Task: estimate the PBEsol result for the band of the bend of OH bonded to Si (the highest in wavenumber of 3 such; one mode per cell) at the reacting site after the step Mo(CO)6 → Mo(CO)5* + CO on (101) surface of α-cristobalite SiO2 with 4.9 Q³ silanols/nm² (lateral cell size 1.6 nm²) (remark: not checked against measurements; the product may have lower forms).
Answer: infrared intensity (per cell, field normal to the surface) 9.3 km/mol

Q: What does rev-vdW-DF2 give for the band of the symmetric Si-H stretch of SiH3 bonded to Si (one mode per cell) at the reacting site after the step SiH4(g) → SiH3* + H* (at an adatom and the nearest rest atom (bare Si and bare Si)) on clean Si(111)-2×2 with adatoms (lateral cell size 1.5 nm²) (remark: not checked against measurements; the product may have lower forms)?
A: The infrared intensity (per cell, field normal to the surface) is 18 km/mol.

Q: What does PBEsol give for the band of the Si-N stretch of NH2 bonded to Hf and Si (mixed with the motion of the slab's own bonds; 4 modes per cell) at the reacting site after the step N-HfCl3* + NH3 → N-HfCl2(NH2)* + HCl (earlier: HfCl4 binds at N-H and loses Cl as HCl) on β-Si3N4(0001) with 6.0 NH2/nm² and 6.0 NH/nm² (lateral cell size 1.5 nm²) (remark: not checked against measurements; the product may have lower forms; less sure, as it couples to atoms that were held)?
A: The infrared intensity (per cell, field normal to the surface) is 31 km/mol.